DFT results

Compound & Space group & Case & Method & Remark & Result \\
\hline
Sc2RuNi & Fm-3m & - & PBEsol+DMFT & - & largest lasting moment of a d shell in the paramagnet 0.086 μB; largest instantaneous moment of a d shell 1.415 μB; mass enhancement of the quasiparticles 1.212 \\
Hf2MoIn & P4/mmm & - & PBEsol+DMFT & - & largest lasting moment of a d shell in the paramagnet 0.078 μB; largest instantaneous moment of a d shell 1.678 μB; mass enhancement of the quasiparticles 1.044 \\
YNi2Ga & P63/mmc & (0001)-plane biaxial strain: -4.5% & PBEsol+DMFT & - & largest lasting moment of a d shell in the paramagnet 0.037 μB; largest instantaneous moment of a d shell 0.981 μB; mass enhancement of the quasiparticles 1.135 \\
Ca2CuF8 & C2/m & (010)-plane biaxial strain: +3% & PBEsol+DMFT & - & largest lasting moment of a d shell in the paramagnet 0.875 μB; largest instantaneous moment of a d shell 1.282 μB; mass enhancement of the quasiparticles 3.260 \\
Pb2YFe3O8 & P4/mmm & on the lattice of Ba2YFe3O8 & PBEsol+DMFT & - & largest lasting moment of a d shell in the paramagnet 4.673 μB; largest instantaneous moment of a d shell 4.703 μB \\
KCrF2Cl2 & P4/mmm & - & PBEsol+DMFT & not the ground state & largest lasting moment of a d shell in the paramagnet 2.973 μB; largest instantaneous moment of a d shell 3.081 μB \\
Fe6In2SnPb3 & Imm2 & at 9 GPa & PBEsol+DMFT & not the ground state & largest lasting moment of a d shell in the paramagnet 1.631 μB; largest instantaneous moment of a d shell 2.220 μB; mass enhancement of the quasiparticles 4.245 \\
MnRhCoGe & F-43m & -2% [111] uniaxial strain & PBEsol+DMFT & - & largest lasting moment of a d shell in the paramagnet 3.627 μB; largest instantaneous moment of a d shell 3.769 μB \\
CoPd3 & Pmmn & - & PBEsol+DMFT & - & largest lasting moment of a d shell in the paramagnet 1.900 μB; largest instantaneous moment of a d shell 2.036 μB \\
Zr3NbAl2C2 & P3m1 & - & PBEsol+DMFT & - & largest lasting moment of a d shell in the paramagnet 0.091 μB; largest instantaneous moment of a d shell 1.696 μB; mass enhancement of the quasiparticles 1.028 \\
FeGeO2 & P4/nmm & fixed SnGeO2 cell & PBEsol+DMFT & - & largest lasting moment of a d shell in the paramagnet 3.818 μB; largest instantaneous moment of a d shell 3.850 μB \\
CaMnSb2 & P4/nmm & (001)-plane biaxial strain: -1.5% & PBEsol+DMFT & - & largest lasting moment of a d shell in the paramagnet 4.652 μB; largest instantaneous moment of a d shell 4.692 μB \\
VCrIr6 & P4/mmm & - & PBEsol+DMFT & - & largest lasting moment of a d shell in the paramagnet 1.177 μB; largest instantaneous moment of a d shell 2.303 μB; mass enhancement of the quasiparticles 1.641 \\
MgPt4PdSb & P4/mmm & (001)-plane biaxial strain: -1.5% & PBEsol+DMFT & - & largest lasting moment of a d shell in the paramagnet 0.017 μB; largest instantaneous moment of a d shell 0.653 μB; mass enhancement of the quasiparticles 1.005 \\
NiIrSn8 & C222 & - & PBEsol+DMFT & - & largest lasting moment of a d shell in the paramagnet 0.026 μB; largest instantaneous moment of a d shell 0.967 μB; mass enhancement of the quasiparticles 1.032 \\
CoPd5 & Cmmm & at 2.5 GPa & PBEsol+DMFT & - & largest lasting moment of a d shell in the paramagnet 1.919 μB; largest instantaneous moment of a d shell 2.007 μB \\